According to r2SCAN+rVV10, triclinic C24H30Cl2N2O6 (space group P-1) has a DOS effective mass md* of the conduction band of 5.0 m₀, a Nc at 300 K of 2.8e+20 cm^-3, a CB1–CB2 separation of 0.00 eV, a hole effective mass of 14 m₀, a hole DOS mass mdh of 8.6 m₀ and an effective density of states for holes at T = 300 K of 6.4e+20 cm^-3. At the DFT-r2SCAN level, pyrite-type ruthenium(IV) sulfide (space group Pa-3) shows an elastic tensor component C11 of 430 GPa, an elastic tensor component C12 of 59.4 GPa and an elastic tensor component C44 of 105 GPa. According to DFT-r2SCAN, orthorhombic TmRhB4 (space group Pbam) has a distance between nearest boron atoms of 1.72 Å, a shortest Rh–B distance of 2.23 Å and a shortest Tm–B distance of 2.60 Å. At the DFT-r2SCAN level, NbNiRuZn (space group I-4m2) shows a number of 4d electrons per niobium atom in filled states of 4.4, a barycentre of the filled part of the Nb 4d band referenced to the Fermi energy of -2.94 eV, a number of 3d electrons per nickel atom in filled states of 8.8, a barycentre of the filled part of the Ni 3d band referenced to the Fermi energy of -2.21 eV, a number of 4d electrons per ruthenium atom in filled states of 7.5 and a barycentre of the filled part of the Ru 4d band referenced to the Fermi energy of -2.54 eV.